DFT results

According to PBEsol, the (10-10) facet of Ga3Al2SbN3As3 in P31m, #157 (10.3-Å-thick slab) has an ionisation energy of 4.44 eV.
According to HSE06, the (1 0 0) facet of Ca2ZrO4 in Pbam, #55 (8.5-Å-thick slab) has a surface energy of 1.45 J/m2.
At the HISS level, a sheet of VPt2SSe5 (remark: doubtful) shows an ionisation energy of 6.21 eV.
At the PBEsol level, a neutral Pd vacancy defect in PdIn2 in I4/mcm, #140 (supercell size: 24 atoms, chemical potential limit: Pd-rich) shows a formation energy E_f of 1.64 eV.
According to SOGGA, the (10-10) surface of AlTiSiN in P63mc (7.4 Å film) (remark: doubtful: the cells may differ in a second way, such as a distortion that only some of them made, so their differences needn't come from the stated change) has a density of electronic states g(E) within roughly 0.2 eV on either side of the Fermi level of 0.670 states/eV per atom.
At the r2SCAN level, a Ge dopant on an O site (site 2 of 3) in Al4CO4 in Cmc21, #36 (1-in-16 replacement) shows an a-axis lattice constant of 5.742 Å, a b-axis length of 8.592 Å, a unit cell dimension c of 9.221 Å, an avg. dopant–NN distance (3 neighbors) of 2.471 Å and a change in cell volume per atom of 2.093 %.
According to HSE06, a neutral Ga vacancy (3-fold site) in Sr6Ga5N in R-3c (24-atom cell) has a density of electronic states g(E) within roughly 0.4 eV on either side of the Fermi level of 0.389 states/eV per atom.
At the PBEsol level, the (0 1 0) facet of SnGe4Si in Cm, #8 (8.2 Å thick hydrogen-passivated film) shows an electron affinity of 3.48 eV.